DFT results

- Mo$_3$V$_2$ (space group R$\bar{3}$m): GAM volume 14.8 Å³/atom
- Sr4Zn2SbAsBi2 (space group Cm): PET-OMat-S (machine-learned potential) volume 33.1 Å³/atom
- InFe$_2$Mn (space group Fm$\bar{3}$m): HSE06 magnetic moment 0.42 μB/atom
- CsLiMnTe2 (space group I-4m2), +0.8% biaxial strain in the (001) plane: LAK (remark: not the ground state) largest spin moment on one atom 4.418 μB
- Ti$_2$Hf$_3$Sc (space group Amm2): HSE06 bulk modulus 102 GPa
- Nb2C (space group P-3m1): r2SCAN volume 14.1 Å³/atom
- SnNiRhCd (space group F$\bar{4}$3m): HSE06 formation energy -0.30 eV/atom
- Pd$_2$CdCa$_2$ (space group C2/m): HSE06 calculated band gap 0.00 eV
- AgW (space group P4/nmm): LDA calculated band gap 0.00 eV
- Zn$_2$MgS$_3$ (space group I$\bar{4}$m2), sheared by +2.25% between the [001] and [110] axes: r2SCAN energy relative to the unstrained cell 1.311 meV/atom, shear stress 0.908 GPa
- ZnCa$_3$O$_4$ (space group Cmmm), uniaxially strained by -2.4% along [001]: DD-RSH-CAM calculated smallest direct gap 6.186 eV
- Ga$_2$Al$_3$InN$_6$ (space group Cm), (001) plane strained biaxially by +1.5%: PBEsol lowest optical phonon at the zone centre (negative if imaginary) 138.5 cm⁻¹, mean electronic relative permittivity 5.548, long-wavelength refractive index (mean over directions) 2.355
- Ru$_3$TiC$_2$N$_2$ (space group I4/mmm): PBEsol formation energy 0.20 eV/atom
- La4O2TeS3 (space group Cm): r2SCAN hole mass (harmonic mean over directions) 0.592 m_e, highest zone-centre vibration of the computed cell 448.2 cm⁻¹, energy of mixing from La2OS2 and La2OTe2 in the Ibam structure 43.76 meV/atom
- Mo$_2$Ta$_2$CN (space group P$\bar{3}$m1): HSE06 lowest optical phonon at the zone centre (negative if imaginary) 61.92 cm⁻¹
- SnCdPb$_2$Te$_4$ (space group R$\bar{3}$m): r2SCAN density 7.400 g/cm³, mean distance to the nearest neighbour 3.159 Å, lattice constant a 4.511 Å, lattice constant c 44.16 Å, mean distance from the Te site to its 6 nearest neighbours 3.190 Å